Calculated properties

gaseous AlH(tBu) (name: (tert-butyl)hydridoaluminium) was studied in ωB97X-D3(BJ), where its zero-point energy equals 3.445 eV.
gaseous MoH(CO)2 (name: dicarbonylhydridomolybdenum) was studied in ωB97X-D3(BJ), where its zero-point energy equals 0.610 eV, its lowest harmonic wavenumber equals 111 cm-1 and its highest harmonic wavenumber equals 2077 cm-1.
Within ωB97X-D3(BJ), gaseous InH3(NHMe2)⁻ (doublet, in loosely held pieces, anion of: (dimethylamine)trihydridoindium) (remark: the ion is at best metastable) is found to have a zero-point energy of 2.975 eV.
Within ωB97X-D3(BJ), gaseous MoO2Br2 (name: dibromodioxomolybdenum) is found to have a zero-point energy of 0.241 eV, a lowest harmonic wavenumber of 81 cm-1 and a highest harmonic wavenumber of 1109 cm-1.